DFT results

According to rev-vdW-DF2, *Al(N(CH3)2)2F → *Al(N(CH3)2)2 + *F on γ-TiAl(110) (Al-terminated) (remark: this method puts whole depositions too far uphill) has a reaction energy with each species adsorbed separately of 0.48 eV. According to r2SCAN, an As dangling bond (back-bonded to two Ga and one In) with added H near the Al2O3/In0.5Ga0.5As(110) interface (0.6 Å inside In0.5Ga0.5As from interface 1, the top In0.5Ga0.5As (110) surface capped by Al2O3) (remark: one site in one model; one charge is only metastable; a lower structure may be missing; the same calculation in HSE06 missed its lab check) has a thermodynamic charge-state transition energy (+1/0) from the valence band top of In0.5Ga0.5As of -0.36 eV.